amorphous 5:1:6 indium-gallium-zinc oxide, O atom (bonded to 2 In, 1 Ga and 1 Zn; 3.32 Å from the defect) at an O vacancy holding two H (charge +2; as one H on metal and a hydroxyl; the missing O was bonded to 3 In; nearest metals In at 2.0 Å, In at 2.3 Å, In at 2.6 Å, In at 2.9 Å and In at 3.3 Å)
functional: DFT-r2SCAN
remark: not checked against measurements; a learned potential made the glass; without the cell's charged background, about 0.2 eV higher per unit of positive charge; with the core hole its sign may differ
initial-state O 1s core-level binding energy shift relative to the O average in the defect-free film: 0.12 eV
defect-induced initial-state shift in the O 1s binding energy of the same atom: 0.27 eV

CF3 adsorbed on Ru(0001), with a full layer of H in fcc hollows, coverage 0.99 per nm², reacted: CHF3 (with H from the surface, unbound)
functional: vdW-DF2
remark: not checked against measurements; other products may be lower
reactive adsorption energy from the gas (negative if exothermic): -2.20 eV

elementary step SiCl3CH3* + * → CH3* + SiCl3* on Si-terminated NiSi2(111)
functional: optB88-vdW//rev-vdW-DF2
remark: not checked against measurements
surface reaction energy ΔE, each adsorbate in its own cell: -0.77 eV

MgO (Fm-3m), Ge on Mg's site, charge +2, no free-carrier scattering, 1e20 defects/cm³, 300 K, relaxation-time approximation
functional: HSE06 (partly with r2SCAN force constants) + T-matrix and Boltzmann transport
remark: the same calculation in r2SCAN missed its lab check on dopants that give free carriers; the defect's scattering is probably a little low
phonon frequency f_50 at 50% of the accumulated κph: 5.6 THz
phonon MFP at 50% thermal conductivity accumulation: 32 nm

Pt(MeCp)Me3 adsorbed on bare C54-TiSi2(001), coverage 0.64 per nm², intact
functional: rev-vdW-DF2
remark: partly dissociated, with a bond stretched by over 18%; the thin slab distorts; the surface is metastable, as it has a lower form; at best metastable, as a reacted form is lower in r2SCAN+rVV10
shortest adsorbate–surface C–Ti distance: 2.23 Å

alpha-GaN, Ga vacancy adjacent to a substitutional As impurity at the N site, charge -2, spin 1/2, about Cs symmetry, nucleus: Ga with 4 N at 1.87 to 1.98 Å, 3.09 Å from the atom with the most spin, mean of 3 alike
functional: DFT-HSE06
remark: the isotropic part lacks core polarization
⁶⁹Ga isotropic hyperfine coupling: -18.6 MHz
anisotropic part (A∥ − a_iso)/2 of the ⁶⁹Ga hyperfine interaction: 0.40 MHz

amorphous 1:3:6 indium-gallium-zinc oxide, O atom (bonded to 1 Ga and 2 Zn; to 1 Ga and 3 Zn without the defect; 3.47 Å from the defect) at interstitial H (charge -1; as H on metal; nearest metals Zn at 1.6 Å, Zn at 1.7 Å, Zn at 2.7 Å, Zn at 3.0 Å and Zn at 3.0 Å)
functional: LAK on r2SCAN geometries
remark: such values missed their lab check; a learned potential made the glass; usually not the lowest form at this charge; the sign means little, as η is near 1
¹⁷O QCC (C_Q): 3.59 MHz

free-standing (101) slab of tetragonal (P42/nmc) HfO2 with 6 cation layers, 3.6 × 3.6 × 5.2 Å cell setting, bare surfaces, 1 Hf replaced by Be in the 2nd cation layer and 1 O removed from the slab per 45 Å² cell
functional: LDA on r2SCAN+rVV10 geometries
remark: the same calculation in r2SCAN+rVV10 missed its lab check; the doped film is only metastable; the doped film is only metastable with the dopants in the middle
segregation energy from the film's middle (negative if favorable): -1.581 eV per Be

perovskite SrTiO3 with 1 Zn for Ti and 2 Nb for Ti in 4 formula units, lowest arrangement found, stress-free, space group P1, pseudocubic axes a ≤ b ≤ c
functional: r2SCAN+rVV10
remark: not checked against measurements
lattice parameter a: 3.957 Å
b-axis lattice constant: 3.976 Å
lattice parameter c: 3.985 Å
volume per formula unit: 62.68 Å3
average bond angle at the anions bridging octahedra: 164.6 degrees
largest cell-angle deviation Δθ_max from 90°: 0.2 degrees

ZrO2:Co (Pca2₁, 9.38% cation-site substitution, 4.69% of O sites vacant for charge balance), mechanically free, single Zr29Co3O61 SQS, monodomain, long axis as 1, polarization as 3, sign of P taken from the fluorite reference
functional: DFT-PBEsol
remark: not checked against measurements; the gap is narrow, which makes responses unsure
piezoelectric stress constant e33: -0.74 C/m2
piezoelectric stress constant e31: -0.48 C/m2
piezoelectric stress constant e32: -1.12 C/m2
piezoelectric stress constant e15: -0.05 C/m2
piezoelectric stress constant e24: 0.63 C/m2

Nb (Im-3m), interstitial H, under 1 bar of H2, if no compound forms
functional: RPBE on rescaled r2SCAN geometries
remark: beyond the dilute limit, so only a formal value
base-10 logarithm of the solid solubility of hydrogen at 100 °C in atoms per matrix atom: 0.3
base-10 logarithm of the solid solubility of hydrogen at 400 °C in atoms per matrix atom: -1.1
base-10 logarithm of the solid solubility of hydrogen at 800 °C in atoms per matrix atom: -1.8

H3O⁺-assisted cleavage of the Zr–N bond in Zr(OH)3-NHZr(OH)3 (a model cluster for the oxidized zirconium nitride surface) by HF in water, 3 more waters included explicitly, 1 mol dm⁻³ etchant with its components already associated, metal first takes up the new ligand
functional: ωB97M-V/SMD//B3LYP-D4
remark: this method missed its lab check; no saddle was found, so a constrained structure stands in for it; includes the metal's uptake of water; the metal may hold too few waters; forms with a further bridge, which can be much lower, were left out
free energy of the second transition state (Zr–N bond breaking) relative to the isolated reactants at 25 °C: -169.2 kJ mol⁻¹